Simulation summary

| Compound | Symmetry | Case | Theory | Remark | Net spin on the atom (in its Voronoi cell) [electrons] |
|---|---|---|---|---|---|
| 4H-silicon carbide | - | Ru interstitial (Ru_i), 4H polytype, charge +1, spin 1/2, about Cs symmetry, nucleus: C with 4 Si at 1.84 to 2.02 Å and 1 Ru at 2.21 Å, 2.21 Å from the atom with the most spin | r2SCAN on HSE06 geometries | - | 0.031 |
| HfO2 (hafnia) | Pca21, #29 | C–C defect pair (C_O–C_O), charge +1, spin 1/2, on the O site with 4 Hf at a mean 2.18 Å and the O site with 4 Hf at a mean 2.18 Å, about C1 symmetry, nucleus: C with 1 C at 1.31 Å and 4 Hf at 2.26 to 2.86 Å, part of the defect, 1.31 Å from the atom with the most spin | r2SCAN on HSE06 geometries | the electron may be partly the host's own | 0.234 |
| GaAs (gallium arsenide) | - | Mg–vacancy defect pair (Mg_Ga–v_As), charge +1, spin 1/2, about C3v symmetry, nucleus: Ga with 4 As at 2.45 to 2.46 Å, 7.8 Å from the atom with the most spin, mean of 6 alike | PBEsol on HSE06 geometries | this charge is never the stable one; not fully relaxed | 0.002 |
| GaP (gallium phosphide) | - | vacancy–H defect pair (v_P–H_i), charge +1, spin 1/2, about Cs symmetry, nucleus: P with 4 Ga at 2.34 to 2.36 Å, 2.34 Å from the atom with the most spin | r2SCAN on HSE06 geometries | this charge is never the stable one | 0.067 |